We ran BEEF-vdW on a sheet of BrPoSc [Pmmn] (2-layer stack) and found that its electron affinity is 4.7 eV.
When a sheet of Ga6Te4SeS [Cm] (1 layer) is calculated with rev-vdW-DF2 (remark: doubtful), the electron affinity is 3.8 eV.
When a sheet of HHfITe [R3m] (2-layer stack) is calculated with rVV10 (remark: doubtful), the electron affinity is 2.7 eV.
When the (100) surface of Sr2HgAsSb [Cmc21] (6.9 Å film) is calculated with r2SCAN+D3(BJ), the electron affinity is 2.8 eV.
When the CaClInO₂(100) surface [C2/m] (5.4 Å thin film) is calculated with HSE06 hybrid DFT, the electron affinity is 4.7 eV.
When the CuTe₃TiTl(010) surface [P2₁/m] (7.8 Å thin film) is calculated with HSE06 hybrid DFT, the electron affinity is 4.0 eV.
When the CoPTe(010) surface [P2₁/c] (14.4 Å thin film) is calculated with mBEEF, the electron affinity is 4.9 eV.
When the Ba₂Nb₂O₇(110) surface [C2/m] (12.4 Å thin film) is calculated with r2SCAN+rVV10, the electron affinity is 1.7 eV.
We ran vdW-DF3-opt1 on the HgTe₅Zn₄(100) surface [Imm2] (8.7 Å thin film) and found that its electron affinity is 3.9 eV.
When the AgCd₂GaSe₄(010) surface [Cm] (6.3 Å thin film) is calculated with r2SCAN meta-GGA, the electron affinity is 4.0 eV.
When the Li₂MgN₂Zn(11-20) surface [R3m] (8.7 Å thin film) is calculated with HSE06 hybrid DFT, the electron affinity is 2.4 eV.
We ran r2SCAN meta-GGA on the (110) surface of Rb2PdF3Cl [Amm2] (5.3 Å film) and found that its electron affinity is 3.2 eV.
We ran TM on a sheet of InSbSe₃ [Cmc2₁] (1-layer slab) and found that its electron affinity is 4.6 eV.
We ran HSE12s on the GeO₄Ra₂(001) surface [I4/mmm] (6.7 Å thin film) and found that its electron affinity is 0.8 eV.
When the (010) surface of MgInBr3 [Pnma] (3.9 Å film) is calculated with SOGGA, the electron affinity is 2.6 eV.
When the AsPSr₂Zn(100) surface [P2₁/m] (21.1 Å thin film) is calculated with HISS, the electron affinity is 2.2 eV.